- orthorhombic Ga₂CoLa₅ [Pbam, no. 55]: r2SCAN mean Bader charge on lanthanum atoms 1.01 e, mean Bader charge on cobalt atoms -1.72 e, mean Bader charge on gallium atoms -1.66 e
- Ba2AtBr3 [P-4m2]: r2SCAN+rVV10 mean Bader charge on barium atoms 1.56 e, mean Bader charge on astatine atoms -0.69 e, mean Bader charge on bromine atoms -0.81 e